We ran r2SCAN + Boltzmann transport with a constant mean free path on tetragonal YC₂ in I4/mmm (relaxed using the r2SCAN functional) (remark: this method missed its lab check) and found that its ordinary Hall coefficient R_0 at 295 K in a weak field parallel to a (negative for electron-like carriers) is -2.76 ×10⁻¹⁰ m³/C, its low-field ordinary Hall coeff. (295 K, B ∥ c, n-type negative) is -2.06 ×10⁻¹⁰ m³/C and its ordinary R_H at 295 K (low-field limit, directional average, negative if electron-like) is -2.52 ×10⁻¹⁰ m³/C.
We ran r²SCAN on As on Ga's site next to a vacancy of Ga in zinc-blende GaAs in F-43m (charge -1) (remark: such values missed their lab check, which had only other elements; one k-point can split like atoms by about 0.3 eV) and found that its ΔE_B(Ga 2p) relative to the perfect crystal (initial state, mean of 2 atoms 3.3 Å from the defect centre) is -0.20 eV, its ΔE_B(Ga 2p) relative to the perfect crystal (initial state, mean of 2 atoms 3.4 Å from the defect centre) is -0.27 eV, its ΔE_B(Ga 2p) relative to the perfect crystal (initial state, mean of 2 atoms 4.4 Å from the defect centre) is -0.45 eV, its ΔE_B(Ga 2p) relative to the perfect crystal (initial state, mean of 2 atoms 5.2 Å from the defect centre) is -0.48 eV and its initial-state Ga 2p BE shift vs. pristine bulk (one atom, 5.8 Å from defect center) is -0.32 eV.